Computed values

r2SCAN+rVV10 run on Rh₉Te₁₆ (#10) finished: magnetic moment = 0.0 μB per atom
r2SCAN+rVV10 run on Y₆MoO₁₂ (#148) finished: magnetic moment = 0.0 μB per atom
DFT-r2SCAN run on AgZn₃InS₅ (#4) finished: magnetic moment = 0.0 μB per atom
DFT-r2SCAN run on YGa3N4 (Cm) finished: magnetic moment = 0.0 μB per atom
DFT-r2SCAN run on BaPd₃Hg₂ (#191) finished: magnetic moment = 0.0 μB per atom
DFT-PBEsol run on La2N (R-3m) finished: magnetic moment = 0.0 μB per atom
r2SCAN+rVV10 run on Ba₃OsN₃ (#176) finished: magnetic moment = 0.0 μB per atom
DFT-r2SCAN run on Zn2GeAs4 (Pnma) finished: magnetic moment = 0.0 μB per atom
r2SCAN+rVV10 run on TiGeSb (P4/nmm) finished: magnetic moment = 0.0 μB per atom
DFT-PBEsol run on Ir₃B₂ (#43) finished: magnetic moment = 0.0 μB per atom
DFT-r2SCAN run on In₄Sb₂O₉ (#55) finished: magnetic moment = 0.0 μB per atom
DFT-r2SCAN run on Y3Ga3Si (Imm2) (remark: the magnetic order is undecided) finished: magnetic moment = 0.1 μB per atom
DFT-PBEsol run on BaRhSb₂ (#63) finished: magnetic moment = 0.0 μB per atom
r2SCAN+rVV10 run on YZrSb (#139) (remark: the magnetic order is undecided) finished: magnetic moment = 0.1 μB per atom
r2SCAN+rVV10 run on Cu₇Zn₄Ge (#65) finished: magnetic moment = 0.0 μB per atom
DFT-PBEsol run on Pb₇CuGa₁₆Te₁₆Se₁₆ (#5) finished: magnetic moment = 0.0 μB per atom